Computed values

Q: What does PET-OMAD-S (machine-learned potential) give for In5AlAs3PSb2 (Pm, No. 6)?
A: The V/N is 28.9 Å^3/atom.

Q: What does PET-OMat-S (machine-learned potential) give for SrAuZn (Pnma, No. 62)?
A: The V/N is 24.4 Å^3/atom.

Task: estimate the r2SCAN result for Nb7Mn6 (R-3m).
Answer: V/N 15.4 Å^3/atom

Task: estimate the r2SCAN result for La4PSeS2 (I-4m2, No. 119).
Answer: V/N 26.9 Å^3/atom

Task: estimate the mBEEF result for Hf5NbB4 (P4/m, No. 83).
Answer: V/N 13.9 Å^3/atom

Q: What does rev-vdW-DF2 give for Sn4S4TeSe3 (Pm, No. 6)?
A: The V/N is 25.6 Å^3/atom.

Q: What does PET-OMat-S (machine-learned potential) give for Zr5C4N (Immm, No. 71)?
A: The V/N is 12.9 Å^3/atom.

Task: estimate the r2SCAN+D3(BJ)-ATM result for NaAg2AsO4 (I-42m, No. 121).
Answer: V/N 14.9 Å^3/atom

Task: estimate the PET-OMat-S (machine-learned potential) result for IrCo2Ag (R-3m, No. 166).
Answer: V/N 13.7 Å^3/atom

Q: What does r2SCAN give for Ca4MgIn3 (R-3m, No. 166)?
A: The V/N is 28.7 Å^3/atom.

Task: estimate the r2SCAN result for KIBr2 (R-3m, No. 166).
Answer: V/N 48.7 Å^3/atom

Q: What does r2SCAN give for BaTa2Se6 (C2/m, No. 12)?
A: The V/N is 31.0 Å^3/atom.

Task: estimate the PET-OMat-S (machine-learned potential) result for Fe2PdMnCo5 (Cm, No. 8).
Answer: V/N 11.0 Å^3/atom

Task: estimate the r2SCAN-L result for CsLiTeBr6 (P312, No. 149).
Answer: V/N 38.6 Å^3/atom

Task: estimate the PET-MAD-S 1.6+D3(BJ) (machine-learned potential) result for InRhF6 (C2/m, No. 12).
Answer: V/N 13.0 Å^3/atom

Q: What does HSE06 give for V3FeN (Cmcm, No. 63)?
A: The V/N is 10.7 Å^3/atom.

Task: estimate the PBEsol result for Lu2PdPtSi2 (Pc, No. 7) (remark: doubtful: it relaxed to a cell whose proportions differ from the given one's by over 8%).
Answer: V/N 18.8 Å^3/atom

Task: estimate the r2SCAN result for TaMo6 (R-3m, No. 166).
Answer: V/N 16.0 Å^3/atom

Q: What does PBEsol give for RbLiSnBr3Cl3 (P1)?
A: The V/N is 31.8 Å^3/atom.

Task: estimate the PBEsol result for Ba3SrPd2Ag6Ga8 (Fmm2).
Answer: V/N 21.8 Å^3/atom

Task: estimate the r2SCAN-L result for HfZrMoIr (F-43m, No. 216).
Answer: V/N 17.8 Å^3/atom

Q: What does PET-OMAD-S (machine-learned potential) give for TiCu3 (P63/mmc, No. 194)?
A: The V/N is 12.6 Å^3/atom.

Task: estimate the rev-vdW-DF2 result for HfTiS3Se (P1, No. 1).
Answer: V/N 21.1 Å^3/atom

Q: What does PET-OMat-S (machine-learned potential) give for Ruddlesden–Popper NaPrTiO4?
A: The V/N is 13.4 Å^3/atom.